compound  symmetry  case  functional  remark  result
UV2O6  P-1  -  r2SCAN+U  -  largest local moment 1.10 Bohr magnetons; saturation magnetization 0.45 T; min(E_non-FM) − EFM 7 meV per magnetic atom
Li2Mo3S4  P1  -  HSE06  -  calculated energy gap 2.13 eV
Bi3Se2S2  C2/m  -  r2SCAN+rVV10, from the elastic constants  -  longitudinal elastic wave velocity of the polycrystalline aggregate 2.64 km s⁻¹; polycrystalline transverse sound velocity 1.03 km s⁻¹; elastic Debye temperature 108 K
Ta3Te2  I4/mmm  -  r2SCAN+D4  -  ΔHf -0.29 eV per atom
YPdSi  Pmmn  -  r2SCAN  -  compression modulus 118 GPa
BiMgO3  R3  -  r2SCAN  -  shear modulus of elasticity 59 GPa; Young modulus 152 GPa
SmPdAl  Pnma  -  r2SCAN  -  shear modulus of elasticity 32 GPa; Young modulus 85 GPa
ZnBe3Se4  P-43m  Bi dopant on a Se site  r2SCAN, against HSE06's band edges  -  donor energy level below the bottom of the conduction band 2.65 eV; acceptor level above the VBM 1.84 eV; ionization energy of the deepest defect level, measured from the nearer band edge 1.72 eV
AgCu2SbS4  I-42m  -  r2SCAN  -  ΔHf -0.27 eV per atom
La6WO12  R-3  -  PBEsol  -  area-averaged γ of the equilibrium crystal shape (ECS) 0.687 J/m2; largest {hkl} Wulff area fraction 67 %; flatness of the equilibrium crystal shape 1.04; elongation of the equilibrium crystal shape 1; sphericity of the Wulff shape 0.86; formation energy of a 5-nanometer particle -3.206 eV per atom
Rh4Ge  Cmmm  face: (0 1 0)  r2SCAN  -  surface energy of the most stable (010) termination 1.17 J/m2
Pd3Bi(100) surface  Pmma  -  RPA, on RPBE's structures  -  RPA adsorption energy of H -0.52 eV; adsorption energy of CO in the random phase approximation -1.23 eV; adsorption energy difference (H minus CO) in the random phase approximation 0.72 eV
rubidium thulium double tungstate  C2/c  -  HSE06  4f levels left out  calculated energy gap 5.11 eV
BaAg3Ga2  P6/mmm  -  r2SCAN  -  net magnetization 0.00 μ_B/atom
ScWO4  P-1  -  r2SCAN+U  -  mass density 6.97 g/cc
CdSbP  C2  -  r2SCAN+rVV10  -  mass density 5.59 g/cc; ΔE vs. competing phases 64 meV/atom; cohesive energy 2.61 eV per atom
Mg36C  P-3m1  spin-restricted  r2SCAN  -  ΔHf 0.03 eV per atom
Ba2Ga3Ge  P-6m2  -  r2SCAN+rVV10  -  volume per atom 27.9 Å3/atom
HfPtZn  Pnma  neutral vacant Zn site  r2SCAN  -  vacancy-induced change in total magnetic moment 0.00 Bohr magnetons
β-arsenic tritelluride  -  -  optB86b-vdW  -  exfoliation energy per unit area 27.2 meV Å⁻²
Mo24GaSi7  Im-3  -  r2SCAN  -  net magnetization 0.00 μ_B/atom
Ag2HgGeTe4  I-4  -  HSE06  -  calculated Eg (direct) 0.51 eV
Mg2ZnSeS2  Cmc21  (110) surface  the study of adsorption in HSE06 (starting from r2SCAN's structures)  -  H adsorption energy (HSE06) 2.10 eV
SmAgAs2  Pnma  (410) surface  r2SCAN  -  molecular CO2 adsorption energy (DFT, r2SCAN) -1.00 eV